DFT results

r²SCAN gives LiAg2Cu2 (Cmcm) a mean distance from Li to its 12 nearest neighbours of 2.764 Å.